Computed values

zincblende ZnTe(110), 19.3 Å film / DFT-PBEsol / electron affinity: 3.60 eV [experiment: ZnTe (zincblende, F-43m): electron affinity = 3.53 eV]
HgSO4(100) (Pmn2_1, orthorhombic), 16.4 Å film / HSEsol / electron affinity: 5.63 eV
ordered Ga0.4Al0.6As0.8Sb0.2(11-20) (R3m, rhombohedral), 8.2 Å film / DFT-PBEsol / electron affinity: 4.22 eV
wurtzite AlN(10-10), 8.1 Å film / PBE+D3(BJ) / electron affinity: 3.10 eV [experiment: AlN (wurtzite, P63mc): electron affinity = 1.9 eV (298 K)]
2H-AlP(10-10), 16.7 Å film / HSE06@PBE / electron affinity: 3.59 eV
SnSSe, atomically thin sheet / PBE+D3(BJ) (remark: doubtful) / electron affinity: 5.44 eV
WS2, neutral vacancy on the W sublattice in a sheet, 36-atom cell / DFT-PBE / electron affinity: 5.37 eV
Hf2ZrSe6, atomically thin sheet / DFT-PBEsol / electron affinity: 5.10 eV
Ge2Sb4SeTe7 (Cm), sheet, 1 layer / r2SCAN+rVV10 (remark: doubtful) / electron affinity: 4.76 eV
tetragonal PtS(101), 12.1 Å film / WC / electron affinity: 5.01 eV
ordered Zr0.5Hf0.5Se2(100) (I-4m2, tetragonal), 7.9 Å film / DFT-HSE06 / electron affinity: 4.79 eV
β-AgAlO2(010), 10.3 Å film / DFT-PBE / electron affinity: 4.99 eV